DFT results

sixfold-coordinated site on the α-AlF3 (01-12) surface, reaction Al* + 3 F* + NMe3(g) → Al vacancy + AlF3(NMe3)(g) at a top Al atom (originally bonded to 6 F), 1.92 nm² surface cell by rev-vdW-DF2//r²SCAN+rVV10 (remark: not checked against measurements) -> overall reaction energy per atom removed 2.91 eV
fluorinated m-HfO2(-111) with 18.3 F/nm², reaction Hf* + 4 F* + NH3(g) → Hf vacancy + HfF4(NH3)(g) at a top Hf atom (originally bonded to 6 F; already out on the surface, 6.3 Å from its lattice site), 1.31 nm² supercell with the surface rebuilt by rev-vdW-DF2//r²SCAN+rVV10 (remark: not checked against measurements; the surface has many rebuilt forms, and lower ones may exist; the surface is metastable, as it has a lower form) -> overall reaction energy per atom removed 1.03 eV
HfF4(-111) slab, reaction Hf* + 4 F* + CH4(g) → Hf vacancy + HfF3(CH3)(g) + HF(g) at a top Hf atom (originally bonded to 6 F), 1.78 nm² surface cell by HSE06-D3(BJ)//r²SCAN+rVV10 (remark: r2SCAN+rVV10 missed its lab check on which materials etch) -> overall reaction energy per atom removed 4.94 eV
periodic bulk crystal of Cu2O (space group Pn-3m), etch reaction 1/2 Cu2O(s) + CF3COOH(g) → Cu(CF3COO)(g) + 0.5 H2O(g) by rev-vdW-DF2//r²SCAN+rVV10 (remark: only r2SCAN+rVV10 has a lab check's verdict) -> overall reaction energy per atom removed 2.20 eV
periodic bulk crystal of LaCl3 (space group P63/m), etch reaction LaCl3(s) + 3 CF3COOH(g) → La(CF3COO)3(g) + 3 HCl(g) by rev-vdW-DF2//r²SCAN+rVV10 (remark: only r2SCAN+rVV10 has a lab check's verdict) -> overall reaction energy per atom removed 2.64 eV
NiF2(110), reaction Ni* + 2 F* + 2 Ga(NMe2)3(g) → Ni vacancy + Ni(NMe2)2(g) + 2 GaF(NMe2)2(g) at a top Ni atom (originally bonded to 5 F), 1.20 nm² cell by ωB97M-V//r²SCAN+rVV10 (remark: r2SCAN+rVV10 missed its lab check on which materials etch; its electronic state is in doubt) -> overall reaction energy per atom removed 5.28 eV
bixbyite-structure Y2O3(111) fluorinated to 3.1 F per nm², reaction Y* + 3 F* + 2 pyridine(g) → Y vacancy + YF3(py)2(g) (py = pyridine) at a top Y atom (originally bonded to 3 O and 3 F), 1.94 nm² surface cell by RPBE//r²SCAN+rVV10 (remark: not checked against measurements) -> overall reaction energy per atom removed 4.25 eV
InF3(01-12), reaction In* + 3 F* + CH3SH(g) → In vacancy + InF2(SCH3)(g) + HF(g) at a top In atom (originally bonded to 6 F), 1.17 nm² cell by ωB97M-V//r²SCAN+rVV10 (remark: r2SCAN+rVV10 missed its lab check on which materials etch) -> overall reaction energy per atom removed 4.39 eV
β-ZrF4(100) with one added ZrF4 unit, reaction Zr* + 4 F* + Hdmae(g) → ZrF3(dmae)(g) + HF(g) (dmae = 2-dimethylaminoethoxide) at the added Zr atom (originally bonded to 6 F), 1.54 nm² surface cell by RPBE//r²SCAN+rVV10 (remark: r2SCAN+rVV10 missed its lab check on which materials etch) -> overall reaction energy per atom removed -0.02 eV
CoCl2(10-14) plus one CoCl2 unit, reaction Co* + 2 Cl* + DME(g) → CoCl2(DME)(g) (DME = 1,2-dimethoxyethane) at the added Co atom (originally bonded to 4 Cl), 1.49 nm² surface cell by r²SCAN+rVV10 (remark: not checked against measurements) -> overall reaction energy per atom removed -0.11 eV
β-PbF2(111), reaction Pb* + 2 F* + PMe3(g) → Pb vacancy + PbF2(PMe3)(g) at a top Pb atom (originally bonded to 7 F), 1.35 nm² cell by rev-vdW-DF2//r²SCAN+rVV10 (remark: not checked against measurements; the vacancy's form may be peculiar to r2SCAN+rVV10) -> overall reaction energy per atom removed 2.41 eV
SrF2(111) slab, reaction Sr* + 2 F* + SiBr4(g) → Sr vacancy + SrFBr(g) + SiFBr3(g) at a top Sr atom (originally bonded to 7 F), 1.29 nm² surface cell by HSE06-D3(BJ)//r²SCAN+rVV10 (remark: r2SCAN+rVV10 missed its lab check on which materials etch) -> overall reaction energy per atom removed 5.71 eV
periodic bulk crystal of CdF2 (space group Fm-3m), etch reaction CdF2(s) + C2H6(g) → CdF(C2H5)(g) + HF(g) by rev-vdW-DF2//r²SCAN+rVV10 (remark: only r2SCAN+rVV10 has a lab check's verdict) -> overall reaction energy per atom removed 2.98 eV
α-PdCl2(110), reaction Pd* + 2 Cl* + CF3COOH(g) → Pd vacancy + PdCl(CF3COO)(g) + HCl(g) at a top Pd atom (originally bonded to 4 Cl), 1.55 nm² cell by r²SCAN+rVV10 (remark: this method missed its lab check on which materials etch) -> overall reaction energy per atom removed 5.42 eV
Cl-terminated m-HfO2(-111) (9.2 Cl nm⁻²), reaction Hf* + 4 Cl* + 4 H2O(g) → Hf vacancy + Hf(OH)4(g) + 4 HCl(g) at a top Hf atom (originally bonded to 4 O and 3 Cl), 1.31 nm² surface cell by ωB97M-V//r²SCAN+rVV10 (remark: r2SCAN+rVV10 missed its lab check on which materials etch; includes the strain of a crowded layer; may include a rearrangement of the surface) -> overall reaction energy per atom removed 3.14 eV
NiCl2(10-14) plus one NiCl2 unit, reaction Ni* + 2 Cl* + DME(g) → NiCl2(DME)(g) (DME = 1,2-dimethoxyethane) at the added Ni atom (originally bonded to 4 Cl), 1.44 nm² surface cell by rev-vdW-DF2//r²SCAN+rVV10 (remark: not checked against measurements) -> overall reaction energy per atom removed 0.16 eV
LaF3(0001) slab, reaction La* + 3 F* + 3 Hacnac(g) → La vacancy + La(acnac)3(g) + 3 HF(g) (acnac = 4-iminopent-2-en-2-olate) at a top La atom (originally bonded to 9 F), 1.33 nm² surface cell by HSE06-D3(BJ)//r²SCAN+rVV10 (remark: r2SCAN+rVV10 missed its lab check on which materials etch) -> overall reaction energy per atom removed 6.19 eV
fluorinated α-Al2O3(0001), with 10.2 F per nm², reaction Al* + 3 F* + Hdmae(g) → Al vacancy + AlF2(dmae)(g) + HF(g) (dmae = 2-dimethylaminoethoxide) at a top Al atom (originally bonded to 3 F and 3 O), in a rebuilt form of the surface, 1.37 nm² cell by r²SCAN+rVV10 (remark: this method missed its lab check on which materials etch; the surface has many rebuilt forms, and lower ones may exist) -> overall reaction energy per atom removed 3.89 eV
pristine β-Ga2O3(010), reaction Ga* + 3 HCl(g) + 2 CH3CN(g) → Ga vacancy holding 3 H + GaCl3(CH3CN)2(g) at a top Ga atom (originally bonded to 3 O), 1.37 nm² surface cell by HSE06-D3(BJ)//r²SCAN+rVV10 (remark: not checked against measurements; the surface is metastable, as it has a lower form) -> overall reaction energy per atom removed -5.12 eV
GaF3(01-12) plus one GaF3 unit, reaction Ga* + 3 F* + Si(CH3)3(OCH3)(g) → GaF2(OCH3)(g) + SiF(CH3)3(g) at the added Ga atom (originally bonded to 6 F), 2.01 nm² surface cell by rev-vdW-DF2//r²SCAN+rVV10 (remark: r2SCAN+rVV10 missed its lab check on which materials etch) -> overall reaction energy per atom removed 1.83 eV
periodic bulk crystal of MgCl2 (space group R-3m), etch reaction MgCl2(s) + 2 Hdmae(g) → Mg(dmae)2(g) + 2 HCl(g) (dmae = 2-dimethylaminoethoxide) by rev-vdW-DF2//r²SCAN+rVV10 (remark: only r2SCAN+rVV10 has a lab check's verdict) -> overall reaction energy per atom removed 2.67 eV
periodic bulk crystal of SnF4 (space group I4/mmm), etch reaction SnF4(s) + 3 H2O(g) → SnF(OH)3(g) + 3 HF(g) by ωB97M-V//r²SCAN+rVV10 (remark: only r2SCAN+rVV10 has a lab check's verdict) -> overall reaction energy per atom removed 2.68 eV
MnCl2(10-14) slab, reaction Mn* + 2 Cl* + iPrOH(g) → Mn vacancy + MnCl(OiPr)(g) + HCl(g) at a top Mn atom (originally bonded to 5 Cl), 1.58 nm² surface cell by ωB97M-V//r²SCAN+rVV10 (remark: r2SCAN+rVV10 missed its lab check on which materials etch) -> overall reaction energy per atom removed 3.96 eV
AgCl(100) slab, reaction Ag* + Cl* + HCOOH(g) → Ag vacancy + Ag(HCOO)(g) + HCl(g) at a top Ag atom (originally bonded to 4 Cl), 1.81 nm² surface cell by RPBE//r²SCAN+rVV10 (remark: r2SCAN+rVV10 missed its lab check on which materials etch; the whole slab distorted, so it may not be the real surface) -> overall reaction energy per atom removed 1.60 eV